Compound	Symmetry	Functional	Result
ordered SrAg<sub>2</sub>In<sub>0.5</sub>Al<sub>1.5</sub>	P-4m2	r²SCAN	minimum Ag–Al interatomic distance 2.62 angstrom; minimum Ag–In interatomic distance 2.78 angstrom; minimum Sr–Ag interatomic distance 3.43 angstrom
Cu2AlGeTe4	I-42m	r2SCAN+rVV10	minimum Cu–Te interatomic distance 2.56 angstrom; minimum Al–Te interatomic distance 2.63 angstrom; minimum Ge–Te interatomic distance 2.77 angstrom
Fe<sub>3</sub>Sb	Fm-3m	r²SCAN	closest Fe–Fe contact distance 2.60 angstrom; minimum Fe–Sb interatomic distance 2.60 angstrom
C<sub>10</sub>H<sub>19</sub>N<sub>2</sub>O<sub>5</sub>P	P-1	r2SCAN+rVV10	minimum H–O interatomic distance 1.01 angstrom; minimum H–N interatomic distance 1.03 angstrom; minimum C–H interatomic distance 1.08 angstrom; minimum C–N interatomic distance 1.31 angstrom; minimum C–O interatomic distance 1.32 angstrom; minimum P–O interatomic distance 1.51 angstrom
antifluorite Sr<sub>2</sub>Si	-	r²SCAN	minimum Sr–Si interatomic distance 3.30 angstrom
PdSnS	P2<sub>1</sub>3	r²SCAN	minimum Pd–S interatomic distance 2.51 angstrom; minimum Sn–S interatomic distance 2.53 angstrom
C<sub>4</sub>N<sub>4</sub>Te	P2<sub>1</sub>2<sub>1</sub>2<sub>1</sub>	r2SCAN+rVV10	minimum C–N interatomic distance 1.16 angstrom; minimum N–Te interatomic distance 2.02 angstrom
Rb<sub>2</sub>AgPu<sub>3</sub>O<sub>12</sub>	R-3m	r2SCAN+U	minimum Pu–O interatomic distance 1.81 angstrom; minimum Ag–O interatomic distance 2.43 angstrom; minimum Rb–O interatomic distance 3.06 angstrom
Ni4Rh2Zn	C2/m	r²SCAN	minimum Ni–Rh interatomic distance 2.52 angstrom; minimum Ni–Zn interatomic distance 2.57 angstrom
ZrFe<sub>6</sub>Ge<sub>6</sub>	Immm	r²SCAN	minimum Fe–Ge interatomic distance 2.48 angstrom; closest Ge–Ge contact distance 2.56 angstrom; minimum Zr–Ge interatomic distance 2.77 angstrom
LaCu<sub>2</sub>Ga<sub>2</sub>	P4/nmm	r²SCAN	minimum Cu–Ga interatomic distance 2.46 angstrom; minimum La–Cu interatomic distance 3.26 angstrom
La<sub>7</sub>ZnP<sub>2</sub>	Pmc2<sub>1</sub>	r2SCAN+rVV10	minimum La–P interatomic distance 2.97 angstrom; minimum La–Zn interatomic distance 3.23 angstrom
Ca<sub>2</sub>Nb<sub>2</sub>O<sub>7</sub>	P-1	r²SCAN	minimum Nb–O interatomic distance 1.82 angstrom; minimum Ca–O interatomic distance 2.32 angstrom
Yb<sub>2</sub>Cd(BO<sub>3</sub>)<sub>2</sub>	C2/m	r²SCAN	minimum B–O interatomic distance 1.36 angstrom; minimum Cd–O interatomic distance 2.27 angstrom; minimum Yb–O interatomic distance 2.45 angstrom
NbMoAs<sub>4</sub>	Cm	r²SCAN	closest As–As contact distance 2.47 angstrom; minimum Mo–As interatomic distance 2.59 angstrom; minimum Nb–As interatomic distance 2.66 angstrom
Ba<sub>4</sub>Pt<sub>3</sub>O<sub>9</sub>	P1	r²SCAN	minimum Pt–O interatomic distance 1.97 angstrom; minimum Ba–O interatomic distance 2.58 angstrom
Sc<sub>6</sub>CN<sub>2</sub>S<sub>3</sub>	C2/m	r²SCAN	minimum Sc–C interatomic distance 2.30 angstrom; minimum Sc–N interatomic distance 2.30 angstrom; minimum Sc–S interatomic distance 2.61 angstrom
Tl<sub>3</sub>Mn<sub>2</sub>Cl<sub>7</sub>	I4/mmm	r2SCAN+U+rVV10	minimum Mn–Cl interatomic distance 2.48 angstrom; minimum Tl–Cl interatomic distance 3.12 angstrom
SrZn<sub>2</sub>Ge<sub>2</sub>	C2/m	r²SCAN	minimum Zn–Ge interatomic distance 2.56 angstrom; minimum Sr–Ge interatomic distance 3.23 angstrom
ordered Cs<sub>0.6</sub>Na<sub>0.4</sub>I<sub>0.6</sub>Cl<sub>0.4</sub>	I4/mmm	r2SCAN+rVV10	minimum Na–Cl interatomic distance 2.75 angstrom; minimum Na–I interatomic distance 3.01 angstrom; minimum Cs–I interatomic distance 3.70 angstrom
BaLaZnRuO<sub>6</sub>	P1	r²SCAN	minimum Ru–O interatomic distance 1.94 angstrom; minimum Zn–O interatomic distance 2.07 angstrom; minimum La–O interatomic distance 2.46 angstrom; minimum Ba–O interatomic distance 2.63 angstrom
Mn6GeSi	P4/mmm	r²SCAN	closest Mn–Mn contact distance 2.55 angstrom; minimum Mn–Si interatomic distance 2.55 angstrom; minimum Mn–Ge interatomic distance 2.62 angstrom
Ba<sub>2</sub>AgAtO<sub>6</sub>	R-3	r²SCAN	minimum At–O interatomic distance 2.04 angstrom; minimum Ag–O interatomic distance 2.27 angstrom; minimum Ba–O interatomic distance 2.80 angstrom
Sc<sub>4</sub>Bi<sub>2</sub>AsSe	P2/m	r²SCAN	minimum Sc–As interatomic distance 2.75 angstrom; minimum Sc–Se interatomic distance 2.80 angstrom; minimum Sc–Bi interatomic distance 2.94 angstrom
CsK2MoS4	Fmm2	r2SCAN+rVV10	minimum Mo–S interatomic distance 2.22 angstrom; minimum K–S interatomic distance 3.05 angstrom; minimum Cs–S interatomic distance 3.36 angstrom
Ta<sub>2</sub>Ni<sub>9</sub>Ir	P-1	r²SCAN	minimum Ta–Ni interatomic distance 2.46 angstrom; closest Ni–Ni contact distance 2.49 angstrom; minimum Ni–Ir interatomic distance 2.53 angstrom
ordered Cs<sub>1.5</sub>Rb<sub>0.5</sub>ReO<sub>4</sub>	C2/m	r²SCAN	minimum Re–O interatomic distance 1.76 angstrom; minimum Rb–O interatomic distance 2.81 angstrom; minimum Cs–O interatomic distance 2.87 angstrom
Mn2AuS4	Fd-3m	r²SCAN	minimum Au–S interatomic distance 2.42 angstrom; minimum Mn–S interatomic distance 2.42 angstrom
CrFe<sub>5</sub>Pt<sub>6</sub>	Cmmm	r²SCAN	minimum Fe–Pt interatomic distance 2.68 angstrom; minimum Cr–Pt interatomic distance 2.69 angstrom
YOsH<sub>5</sub>	Cmcm	r²SCAN	minimum Os–H interatomic distance 1.69 angstrom; minimum Y–H interatomic distance 2.27 angstrom
NiRu<sub>2</sub>Pt<sub>2</sub>	I4/mmm	r²SCAN	closest Ru–Ru contact distance 2.58 angstrom; minimum Ni–Pt interatomic distance 2.62 angstrom
C<sub>13</sub>H<sub>20</sub>O<sub>3</sub>	P-1	r2SCAN+rVV10	minimum H–O interatomic distance 0.98 angstrom; minimum C–H interatomic distance 1.09 angstrom; minimum C–O interatomic distance 1.22 angstrom; closest C–C contact distance 1.50 angstrom